Computed values

LAK predicts that a neutral nitrogen vacancy defect (Vac_N) (site 4 of 4) in GaN6Sc4Y (P2/m, No. 10) (simulation box of 24 atoms) has a calculated ε(lowest unoccupied) − ε(highest occupied) of 0.000 eV.
AM05 gives a neutral Sb-on-As antisite (next to 1 Ga and 3 In) in In6GaAs2Sb5 (Cm) (42-atom cell) a calculated ε(lowest unoccupied) − ε(highest occupied) of 0.000 eV.
r²SCAN+D3(BJ)-ATM predicts that antimony substituting for tin (Sb_Sn) in AgBiS4Sn (Imma, No. 74) (substitution level 1/4) has a calculated ε(lowest unoccupied) − ε(highest occupied) of 0.000 eV.
DD-RSH-CAM gives a neutral calcium vacancy defect (Vac_Ca) in CaGa2O4 (Fd-3m, No. 227) (simulation box of 28 atoms) a calculated ε(lowest unoccupied) − ε(highest occupied) of 3.431 eV, a cell spin magnetic moment of 2 μB and a largest single-site spin moment (m_max) of 0.538 μB.
WC predicts that fluorine substituting for oxygen (F_O) in O6RuSrTe (P312, No. 149) (substitution level 1/18) has a calculated ε(lowest unoccupied) − ε(highest occupied) of 0.000 eV.
HISS predicts that gallium substituting for indium (Ga_In) (site 6 of 7) in As2In7P2Sb3 (R3m, No. 160) (doped with 3.57% gallium) has a calculated ε(lowest unoccupied) − ε(highest occupied) of 0.179 eV.
HISS predicts that tellurium substituting for iodine (Te_I) in AlISe (C2/m, No. 12) (substitution level 1/12) has a calculated ε(lowest unoccupied) − ε(highest occupied) of 1.785 eV, a cell spin magnetic moment of 1 μB and a largest single-site spin moment (m_max) of 0.417 μB.
HSE predicts that lead substituting for copper (Pb_Cu) in BaCu2O2 (I41/amd, No. 141) (substitution level 1/12) has a calculated ε(lowest unoccupied) − ε(highest occupied) of 0.000 eV.
HSE predicts that aluminum substituting for zinc (Al_Zn) (site 6 of 6) in HgS3SeZn3 (P3m1, No. 156) (substitution level 1/18) has a calculated ε(lowest unoccupied) − ε(highest occupied) of 0.000 eV.
r²SCAN0 predicts that F6IrK2 (P-3m1, No. 164) has a calculated ε(lowest unoccupied) − ε(highest occupied) of 3.249 eV and a largest single-site spin moment (m_max) of 0.654 μB.
HSE gives Ta substituting for Sn (3-fold site) in Sn3O4 (P21/c) (1 in 12) a calculated ε(lowest unoccupied) − ε(highest occupied) of 1.272 eV and a cell spin magnetic moment of 1 μB.
HSE gives Sb substituting for Cd (site 1 of 2) in Cd2Zn5S7 (Cm) (1 in 4) a calculated ε(lowest unoccupied) − ε(highest occupied) of 1.199 eV, a cell spin magnetic moment of 1 μB and a largest single-site spin moment (m_max) of 0.333 μB.
HSE gives antimony substituting for phosphorus (Sb_P) (site 3 of 3) in In7NP6 (Cm, No. 8) (substitution level 1/12) a calculated ε(lowest unoccupied) − ε(highest occupied) of 0.187 eV.
HSE gives Cu substituting for Cd (site 2 of 3) in Cd2HgS3 (P1) (1 in 12) a calculated ε(lowest unoccupied) − ε(highest occupied) of 0.594 eV, a cell spin magnetic moment of 1 μB and a largest single-site spin moment (m_max) of 0.533 μB.
r²SCAN+SOC gives Pb substituting for In (next to 4 As) in In4As3Sb (Pmm2) (1 in 16) a calculated ε(lowest unoccupied) − ε(highest occupied) of 0.000 eV.
r²SCAN+rVV10 gives fluorine substituting for oxygen (F_O) (site 3 of 3) in INaO6Pb2 (P21/c, No. 14) (substitution level 1/24) a calculated ε(lowest unoccupied) − ε(highest occupied) of 0.959 eV.
optB86b-vdW gives tellurium substituting for aluminum (Te_Al) in cubic AlP (doped with 3.7% tellurium) a calculated ε(lowest unoccupied) − ε(highest occupied) of 0.000 eV.
DFT-LDA predicts that As2Cd2KRb (P-3m1, No. 164) has a calculated ε(lowest unoccupied) − ε(highest occupied) of 0.000 eV.
GGA-PBEsol gives As4In7Sb3 (R3, No. 146) a calculated ε(lowest unoccupied) − ε(highest occupied) of 0.000 eV.
HISS gives neutral antisite strontium on the tellurium sublattice (Sr_Te) in Ga2Se2SrTe2 (Cccm, No. 66) (simulation box of 28 atoms) a calculated ε(lowest unoccupied) − ε(highest occupied) of 0.733 eV.
vdW-DF-cx predicts that gallium substituting for indium (Ga_In) in AlAs5In4 (I-4, No. 82) (substitution level 1/16) has a calculated ε(lowest unoccupied) − ε(highest occupied) of 0.175 eV.
HISS predicts that gallium substituting for cobalt (Ga_Co) in B2CoO4 (C2/c, No. 15) (doped with 25% gallium) (remark: not the ground state) has a calculated ε(lowest unoccupied) − ε(highest occupied) of 2.923 eV, a cell spin magnetic moment of 8 μB and a largest single-site spin moment (m_max) of 2.618 μB.
HSE predicts that bromine substituting for tellurium (Br_Te) in SbScTe (I4/mmm, No. 139) (substitution level 1/10) has a calculated ε(lowest unoccupied) − ε(highest occupied) of 0.000 eV.
r²SCAN gives chlorine substituting for tellurium (Cl_Te) in zincblende HgTe (substitution level 1/16) a calculated ε(lowest unoccupied) − ε(highest occupied) of 0.000 eV.
GGA-PBEsol gives In6As5Sb (C2) (remark: doubtful: the k-points may have missed a band edge, or a crossing of bands) a calculated ε(lowest unoccupied) − ε(highest occupied) of 0.033 eV.
GGA-PBEsol gives HgPb5Te6 (C2/m, No. 12) a calculated ε(lowest unoccupied) − ε(highest occupied) of 0.000 eV.
SCAN+rVV10 gives germanium substituting for gallium (Ge_Ga) (site 2 of 3) in As7Ga6In (Imm2, No. 44) (substitution level 1/12) a calculated ε(lowest unoccupied) − ε(highest occupied) of 0.000 eV.
PBEsol+D3(BJ) predicts that a neutral interstitial hydrogen atom (H_i) in BeO (P63/m, No. 176) (simulation box of 36 atoms) has a calculated ε(lowest unoccupied) − ε(highest occupied) of 2.840 eV.
GGA-PBEsol predicts that platinum substituting for manganese (Pt_Mn) in MgMn2O4 (Fddd, No. 70) (substitution level 1/8) has a calculated ε(lowest unoccupied) − ε(highest occupied) of 0.281 eV.
HSE predicts that Y substituting for V (5-fold site) in V2O5 (P-1) (1 in 8) has a calculated ε(lowest unoccupied) − ε(highest occupied) of 2.056 eV, a cell spin magnetic moment of 2 μB and a largest single-site spin moment (m_max) of 1.352 μB.
r²SCAN+rVV10 gives a neutral Te vacancy (6-fold site) in Bi2Sb2Se3Te3 (C2/m) (30-atom cell) a calculated ε(lowest unoccupied) − ε(highest occupied) of 0.000 eV.
HISS gives CsO8S2V (P-3, No. 147) a calculated ε(lowest unoccupied) − ε(highest occupied) of 4.652 eV and a largest single-site spin moment (m_max) of 1.680 μB.